DFT results

[LAK on r2SCAN geometries] a-In-Zn-O (cation ratio In:Zn = 2:1), O atom (bonded to 2 In and 2 Zn; 2.90 Å from the defect) at an O vacancy with one H 2.8 Å away (charge -1; as H on metal; the missing O was bonded to 3 In; the metals nearest to the vacant site are In at 1.4 Å, Zn at 2.0 Å, Zn at 2.4 Å, In at 2.5 Å and Zn at 3.2 Å) (remark: such values missed their lab check; a learned potential made the glass; the structure isn't a minimum in HSE06; it may ionize in a larger cell; metals trap two of the electrons, and in HSE06 such forms are almost never as stable as charge +1; the sign means little, as η is near 1): quadrupole coupling C_Q of ¹⁷O = 1.60 MHz
[HSE06 on r2SCAN geometries] amorphous In-Ga-Zn-O (In:Ga:Zn = 3:2:1), O atom (bonded to 2 In, 1 Ga and 1 Zn; 3.56 Å from the defect) at interstitial H (charge +1; as a hydroxyl; nearest metals In at 2.5 Å, In at 2.5 Å, In at 2.6 Å, In at 3.1 Å and Ga at 3.3 Å) (remark: such values missed their lab check; a learned potential made the glass; the sign means little, as η is near 1): quadrupole coupling C_Q of ¹⁷O = 2.14 MHz
[HSE06 on r2SCAN geometries] amorphous In-Zn oxide (In:Zn = 1:1), O atom (bonded to 3 In and 1 Zn at 2.02 to 2.44 Å), defect-free, quenched sample 7 (remark: such values missed their lab check; a learned potential made the glass): quadrupole coupling C_Q of ¹⁷O = 3.14 MHz
[HSE06 on r2SCAN geometries] a-In-Ga-O (cation ratio In:Ga = 1:5), O atom (bonded to 1 In and 3 Ga; 2.70 Å from the defect) at interstitial H (charge +1; as a hydroxyl; nearest metals Ga at 2.5 Å, In at 2.6 Å, Ga at 2.6 Å, In at 2.6 Å and Ga at 2.7 Å) (remark: such values missed their lab check; a learned potential made the glass): quadrupole coupling C_Q of ¹⁷O = 3.22 MHz
[LAK on r2SCAN geometries] amorphous In-Ga-Zn oxide (In:Ga:Zn = 2:1:2), O atom (bonded to 1 Ga and 2 Zn; to 1 Ga and 3 Zn without the defect; 3.22 Å from the defect) at an O vacancy holding two H (charge +2; as one H on metal and a hydroxyl; the missing O was bonded to 1 In, 1 Ga and 1 Zn; nearest metals Ga at 1.7 Å, In at 2.3 Å, Zn at 2.4 Å, In at 3.3 Å and Zn at 3.4 Å) (remark: such values missed their lab check; a learned potential made the glass): quadrupole coupling C_Q of ¹⁷O = -4.12 MHz
[HSE06 on r2SCAN geometries] a-In-Zn-O (cation ratio In:Zn = 5:1), O atom (bonded to 3 In; 3.72 Å from the defect) at interstitial H (charge +1; as a hydroxyl; nearest metals In at 2.4 Å, In at 2.6 Å, Zn at 2.8 Å, In at 2.8 Å and In at 2.8 Å) (remark: such values missed their lab check; a learned potential made the glass): quadrupole coupling C_Q of ¹⁷O = 5.25 MHz
[r²SCAN] a-In-Ga-O (cation ratio In:Ga = 1:1), O atom (bonded to 1 In and 2 Ga; 3.45 Å from the defect) at interstitial H (charge +1; as a hydroxyl; nearest metals In at 2.6 Å, In at 2.6 Å, In at 3.0 Å, In at 3.4 Å and In at 3.4 Å) (remark: such values missed their lab check; a learned potential made the glass): quadrupole coupling C_Q of ¹⁷O = 6.78 MHz, field-gradient asymmetry η = 0.33
[LAK on r2SCAN geometries] amorphous In-Ga-Zn-O (In:Ga:Zn = 1:2:1), O atom (bonded to 1 In and 2 Ga; 2.74 Å from the defect) at an O vacancy holding one H (charge -1; as H on metal; the missing O was bonded to 1 In, 1 Ga and 1 Zn; nearest metals Ga at 1.8 Å, Zn at 2.1 Å, In at 2.6 Å, Zn at 3.0 Å and Ga at 3.2 Å) (remark: such values missed their lab check; a learned potential made the glass; it may ionize in a larger cell; metals trap two of the electrons, and in HSE06 such forms are almost never as stable as charge +1): quadrupole coupling C_Q of ¹⁷O = 5.67 MHz
[r²SCAN] amorphous In-Ga-Zn-O (In:Ga:Zn = 1:1:2), O atom (neighbours Ga at 1.79 Å (which has 4 O), Zn at 1.97 Å (4 O), In at 2.06 Å (5 O); 2.7 Å from the defect) at an O vacancy (charge +2; the missing O was bonded to 2 Ga and 1 Zn; nearest metals Zn at 2.6 Å, Ga at 2.9 Å, Ga at 3.0 Å, Zn at 3.1 Å and Zn at 3.2 Å) (remark: such values missed their lab check; a learned potential made the glass; includes a lasting rearrangement of the glass): quadrupole coupling C_Q of ¹⁷O = 4.62 MHz, field-gradient asymmetry η = 0.24
[HSE06 on r2SCAN geometries] a-In-Zn-O (cation ratio In:Zn = 1:3), O atom (bonded to 1 In and 3 Zn; 3.94 Å from the defect) at interstitial H (charge -1; as a hydroxyl; nearest metals Zn at 2.5 Å, Zn at 2.6 Å, Zn at 2.7 Å, Zn at 2.7 Å and Zn at 2.8 Å) (remark: such values missed their lab check; a learned potential made the glass; it may ionize in a larger cell; metals trap two of the electrons, and in HSE06 such forms are almost never as stable as charge +1; includes a lasting rearrangement of the glass): quadrupole coupling C_Q of ¹⁷O = -1.47 MHz
[r²SCAN] amorphous In-Ga oxide (In:Ga = 1:2), O atom (bonded to 1 In and 2 Ga; 3.37 Å from the defect) at interstitial H (charge -1; as a hydroxyl; nearest metals Ga at 2.5 Å, In at 2.6 Å, Ga at 2.8 Å, In at 2.9 Å and Ga at 2.9 Å) (remark: such values missed their lab check; a learned potential made the glass; metals trap two of the electrons, and in HSE06 such forms are almost never as stable as charge +1; includes a lasting rearrangement of the glass): quadrupole coupling C_Q of ¹⁷O = 5.73 MHz, field-gradient asymmetry η = 0.43
[r²SCAN] a-Ga-Zn-O (cation ratio Ga:Zn = 2:1), O atom (bonded to 3 Ga and 1 Zn; to 2 Ga and 1 Zn without the defect; 3.05 Å from the defect) at an O vacancy (charge 0; the missing O was bonded to 2 Ga and 1 Zn; nearest metals Ga at 1.4 Å, Zn at 1.7 Å, Ga at 1.8 Å, Zn at 3.3 Å and Ga at 3.5 Å) (remark: such values missed their lab check; a learned potential made the glass): quadrupole coupling C_Q of ¹⁷O = 2.51 MHz, field-gradient asymmetry η = 0.56
[HSE06 on r2SCAN geometries] amorphous In-Ga-Zn oxide (In:Ga:Zn = 2:3:1), O atom (bonded to 1 In and 2 Ga; 3.52 Å from the defect) at an O vacancy holding one H (charge -1; as H on metal; the missing O was bonded to 1 In and 2 Ga; nearest metals In at 1.8 Å, Ga at 1.8 Å, Ga at 2.4 Å, Zn at 2.8 Å and In at 2.9 Å) (remark: such values missed their lab check; a learned potential made the glass; metals trap two of the electrons, and in HSE06 such forms are almost never as stable as charge +1): quadrupole coupling C_Q of ¹⁷O = 5.94 MHz
[HSE06 on r2SCAN geometries] glassy Ga2O3, O atom (bonded to 3 Ga at 1.85 to 1.91 Å) (the lower in coupling of 2 such), no defects, quench #6 (remark: such values missed their lab check; a learned potential made the glass): quadrupole coupling C_Q of ¹⁷O = 6.20 MHz
[HSE06 on r2SCAN geometries] amorphous In-Ga-Zn oxide (In:Ga:Zn = 3:1:1), O atom (bonded to 3 In and 1 Zn; 3.05 Å from the defect) at an O vacancy with one H 2.2 Å away (charge -1; as H on metal; the missing O was bonded to 2 In and 1 Zn; the metals nearest to the vacant site are In at 1.6 Å, Zn at 1.7 Å, In at 2.4 Å, Ga at 3.3 Å and In at 3.5 Å) (remark: such values missed their lab check; a learned potential made the glass; it may ionize in a larger cell; metals trap two of the electrons, and in HSE06 such forms are almost never as stable as charge +1): quadrupole coupling C_Q of ¹⁷O = -3.62 MHz
[HSE06 on r2SCAN geometries] amorphous In-Ga oxide (In:Ga = 2:1), O atom (bonded to 3 In and 1 Ga at 1.95 to 2.36 Å), defect-free, quenched sample 7 (remark: such values missed their lab check; a learned potential made the glass): quadrupole coupling C_Q of ¹⁷O = 2.25 MHz